Computed values

trigonal InGeAsO$_6$ (space group P312) by r2SCAN+rVV10 → enthalpy of formation -1.76 eV/atom
cubic PaYBa$_2$O$_6$ (space group Fm$\bar{3}$m) by r2SCAN+rVV10 → enthalpy of formation -3.66 eV/atom
LiNbO3-type ZnGeO3 (space group R3c) by r2SCAN → enthalpy of formation -1.69 eV/atom
KNb2O5 (space group Cmmm) by r2SCAN → enthalpy of formation -2.76 eV/atom
Lu3Pd5 (space group Cmcm) by r2SCAN+rVV10 → enthalpy of formation -0.97 eV/atom
orthorhombic InLaSrSeS$_3$ (space group Pnma) by r2SCAN+rVV10 → enthalpy of formation -1.87 eV/atom
tetragonal Al$_2$PtIr$_2$Nb$_3$Sb (space group I$\bar{4}$m2) by r2SCANh → enthalpy of formation -0.83 eV/atom
orthorhombic TlLi$_5$O$_4$ (space group Pmmn) by r2SCAN → enthalpy of formation -1.64 eV/atom
monoclinic IrAgS$_2$ (space group P2$_1$/m) by r2SCANh → enthalpy of formation -0.46 eV/atom
Sr4Mg2WTeO12 (space group P-1) by r2SCAN+rVV10 → enthalpy of formation -2.87 eV/atom
CaDyScO4 (space group Pnma) by r2SCAN → enthalpy of formation -3.68 eV/atom
orthorhombic ZnCuHf$_2$Ge$_2$ (space group Pmc2$_1$) by r2SCAN → enthalpy of formation -0.49 eV/atom
rhombohedral Zr$_4$KN$_5$ (space group R$\bar{3}$m) by PBEsol → enthalpy of formation -1.63 eV/atom
triclinic InNaGeSe$_4$ (space group P1) by r2SCAN+rVV10 → enthalpy of formation -0.69 eV/atom
Heusler MnRu$_2$Si by r2SCAN → enthalpy of formation -0.57 eV/atom
monoclinic AlBeZnAgTe$_4$ (space group Pc) by r2SCAN+rVV10 → enthalpy of formation -0.43 eV/atom
tetragonal Mg$_8$Th$_6$Na$_2$RbP$_8$N$_6$H (space group I4/mmm) by r2SCAN+rVV10 → enthalpy of formation -1.28 eV/atom
tetragonal TlNaTe$_2$ (space group I$\bar{4}$2d) by r2SCAN+rVV10 → enthalpy of formation -0.47 eV/atom
SrLa2GeTe2 (space group P-3m1) by r2SCAN+rVV10 → enthalpy of formation -1.66 eV/atom
YPtSb (space group F-43m) by r2SCAN → enthalpy of formation -0.77 eV/atom
tetragonal W$_4$Rb$_4$O$_{13}$ (space group P4/mmm) by r2SCAN → enthalpy of formation -2.27 eV/atom
orthorhombic ZnBi$_2$O$_4$ (space group Pnma) by r2SCAN+rVV10 → enthalpy of formation -1.34 eV/atom
hexagonal Au$_3$Na$_2$Si$_4$O$_8$ (space group P6/mmm) by r2SCAN → enthalpy of formation -2.16 eV/atom
triclinic Ti$_{16}$Ge$_8$O$_{47}$Te (space group P1) by HSEsol → enthalpy of formation -2.63 eV/atom
trigonal Cr$_2$Al$_2$O$_9$ (space group P$\bar{3}$m1) by r2SCAN+rVV10 → enthalpy of formation -2.25 eV/atom
rhombohedral Rh$_{15}$IrB$_{16}$O$_{48}$ (space group R$\bar{3}$) by B3LYP → enthalpy of formation -1.85 eV/atom
orthorhombic LiCl·H$_2$O (space group Pmma) by r2SCAN+rVV10 → enthalpy of formation -1.51 eV/atom; vs experiment: LiCl(H2O)1 (phase not stated): formation enthalpy -170.31 kcal/mol (298 K)
tetragonal Al$_2$CS (space group I$\bar{4}$2d) by r2SCAN → enthalpy of formation -0.72 eV/atom
rock-salt HfN by r2SCAN+rVV10 → enthalpy of formation -2.00 eV/atom; vs experiment: formation enthalpy -88.24 kcal/mol, or -1.913 eV/atom (cubic)
orthorhombic Fe$_6$GeB$_2$ (space group Immm) by r2SCAN → enthalpy of formation -0.09 eV/atom
cubic Sn$_{27}$Sr$_{53}$ (space group F$\bar{4}$3m) by r2SCAN → enthalpy of formation -0.71 eV/atom
orthorhombic Sn$_3$O$_2$F$_2$ (space group Pbcn) by r2SCAN+rVV10 → enthalpy of formation -1.85 eV/atom